At the DFT-r2SCAN level, La2PtZn7 (P-4m2, no. 115) shows a D_calc of 8.00 g/cm^3.

At the DFT-r2SCAN level, Na3ZnB5O10 (P21/c) shows a D_calc of 2.72 g/cm^3. In experiments on Na3ZnB5O10 (P21/c), the density is 2.668 g/cm³ (calculated from X-ray cell, X-ray diffraction).

According to DFT-r2SCAN, BaPdPuS3 (P21/m, no. 11) has a D_calc of 6.85 g/cm^3.

At the r2SCAN+rVV10 level, CsNaZnS2 (C2/c, no. 15) (remark: elastically unstable) shows a D_calc of 3.68 g/cm^3.

At the DFT-r2SCAN level, LaPd2O4 (I41/a, no. 88) shows a D_calc of 7.61 g/cm^3.

According to DFT-r2SCAN, CaAu2F8 (Pnnm, no. 58) has a D_calc of 5.66 g/cm^3.

According to DFT-r2SCAN, Y2Fe3Ge5 (Ibam, no. 72) has a D_calc of 7.08 g/cm^3.

At the r2SCAN+rVV10 level, NH4SbCl6 (C2/c, no. 15) shows a D_calc of 2.69 g/cm^3.

According to DFT-r2SCAN, Ag2HfF7 (C2/c, no. 15) has a D_calc of 7.35 g/cm^3.

At the DFT-r2SCAN level, BiCu2F8 (I422, no. 97) shows a D_calc of 5.33 g/cm^3.

At the DFT-r2SCAN level, NdAgAs2 (P4/nmm, no. 129) shows a D_calc of 7.68 g/cm^3.

According to r2SCAN+rVV10, Sr2InGaTe5 (Cmc21, no. 36) has a D_calc of 5.63 g/cm^3.